DFT results

Crystal	Symmetry	Functional	Remark	Formation energy [eV/atom]	observed
MnAl₂O₄ spinel	-	HSE06	not the ground state; doubtful: two programs disagree under PBEsol	-2.9	formation enthalpy = -501.4 kcal/mol, or -3.106 eV/atom (spinel, 298 K)
monoclinic Ba₆PdN (barium palladium nitride)	C2/m, no. 12	HSE06	-	-0.3	-